Calculated properties

| Crystal | Theory | Remark | Result |
|---|---|---|---|
| Fm-3m DyH2(111) on P63/mmc Nb2GaC(0001) | r2SCAN+rVV10 | - | interface separation energy 2.50 J/m²; shortest distance across the interface 1.99 Å; Φ(DyH₂) − Φ(Nb₂GaC) -1.77 eV |
| Al(110) (Fm3̄m)/CaB₂O₄(001) (Pbcn) | r2SCAN+rVV10 | this method failed a lab check: work of separation | interface separation energy 0.518 J/m² |
| wolframite-structured MgWO₄(010)–CuPd(110) interface | r2SCAN+rVV10 | this method failed a lab check: a work of adhesion's change between two substrates | work of interfacial separation per unit area 0.860 J/m²; work of adhesion Wad (at most 2γ_metal) 0.860 J/m²; wetting angle θ 124 ° |
| rock salt-structured HfC(001)–Al(111) interface | r2SCAN+rVV10 | - | work of interfacial separation per unit area 2.12 J/m²; work of adhesion Wad (at most 2γ_metal) 2.06 J/m²; wetting angle θ 0 °; interlayer distance at the interface 2.33 Å |
| V₂AlC(0001) (P6₃/mmc)/Pd₂Si(0001) (P6̄2m), fit 3 | r2SCAN+rVV10 | - | interface separation energy 4.30 J/m²; shortest distance across the interface 2.49 Å; Φ(V₂AlC) − Φ(Pd₂Si) 0.501 eV |
| SrPd₂(100) (Fd3̄m)/Cu(100) (Fm3̄m) | r2SCAN+rVV10 | - | interface separation energy 2.56 J/m²; shortest distance across the interface 2.48 Å; Φ(SrPd₂) − Φ(Cu) -0.758 eV |
| HgIn(112̄0) (R3̄m)/TiN(100) (Fm3̄m) | r2SCAN+rVV10 | - | interface separation energy 0.981 J/m²; shortest distance across the interface 3.04 Å; Φ(HgIn) − Φ(TiN) 1.24 eV |
| Fm-3m NaBr(100) on Pa-3 ZnSe2(100) | r2SCAN+rVV10 | - | interface separation energy 0.214 J/m²; shortest distance across the interface 3.18 Å; interface dipole -0.214 eV |